compound  space group  system  theory  result  measured
trigonal HfSi5C6  P3m1  -  SevenNet-l3i5+D3(BJ) (machine-learned potential)  energy of formation -0.20 eV per atom  -
trigonal gold scandium gallium sulfide Au2ScGaS4  P-3m1  -  DFT-PBE  energy of formation -0.81 eV per atom  -
trigonal WMo3S4Te4  P3m1  -1.5% uniaxial strain along [11-20]  rev-vdW-DF2  mean transverse strain 0.295 %  -
14H-SiC  P3m1  -0.8% biaxial strain in the (0001) plane  r2SCAN+D3(BJ)  calculated smallest direct gap 3.332 eV  unstrained SiC (3C, F-43m): smallest direct gap 6.0 eV (298 K)